Computed values

Crystal  Space group  Method  Remark  Relative total energy (F-43m phase taken as zero) [meV/atom]
CuInSn  R-3m  DFT (PBEsol)  doubtful  -0.13
HfPtGe  Pnma  r2SCAN+SOC  doubtful: it includes the strain energy of another functional's geometry  126.4
CuGaAl  P4/nmm  DFT-LDA  doubtful: it includes the strain energy of another functional's geometry  12.67